1. AuCrTe2 (R-3m), (11-20) surface, 3.9 Å film: HSE12s theoretical band gap 0.00 eV